Formula  System  Theory  Remark  Result
MgSiO3 glass  reaction Mg-O + HF → Mg-F + H-O of one molecule with one Mg-O bond, at one 2.02 Å bond picked for a low product, with the attacked Mg bonded to 5 O, and the leaving O to 1 Si and 2 Mg at angles of 91° and 137° to the bond, with the molecule beside it, before it reacts  r²SCAN+rVV10  a learned potential made the glass; other bonds change too  net atomic charge on the attacked Mg (Bader) 1.73 e; Bader effective charge of the departing O atom -1.63 e; Bader charge of the fluorine from the molecule -0.82 e; QTAIM charge of the transferred H atom 0.69 e
MgAl2O4 glass  reaction Mg-O + H2O → Mg-OH + H-O of one molecule with one Mg-O bond, at one 1.97 Å bond picked for a low transition state, with the attacked Mg bonded to 5 O, and the leaving O to 1 Al and 2 Mg at angles of 94° and 137° to the bond, before the molecule comes  r²SCAN+rVV10  a learned potential made the glass  net atomic charge on the attacked Mg (Bader) 1.68 e; Bader effective charge of the departing O atom -1.64 e
CaMgSi2O6 glass  reaction Mg-O + H2O → Mg-OH + H-O of one molecule with one Mg-O bond, at one 2.02 Å bond picked for a low transition state and for a low product, with the attacked Mg bonded to 5 O, and the leaving O to 1 Si, 1 Mg and 1 Ca at angles of 88° and 118° to the bond, with the molecule beside it, before it reacts  r²SCAN+rVV10  a learned potential made the glass; other bonds change too  net atomic charge on the attacked Mg (Bader) 1.69 e; Bader effective charge of the departing O atom -1.61 e; Bader charge of the oxygen from the molecule -1.38 e; QTAIM charge of the transferred H atom 0.65 e